tantalum at a Σ19 [1-10](116) symmetrical tilt grain boundary in body-centered cubic molybdenum, on Mo sites, solute coverage 1.63 atoms/nm² by r²SCAN => shortest Ta-Mo distance 2.64 Å, Bader charge of the Ta solute 0.76 e, expansion normal to the boundary, relative to the clean one -0.01 Å
single Ta atom on free-standing monolayer 1H-MoS2 with one S of the top layer substituted by O, TS for passing through the sheet by r2SCAN+rVV10 => shortest Ta-Mo distance 2.57 Å, deformation energy of the sheet 8.18 eV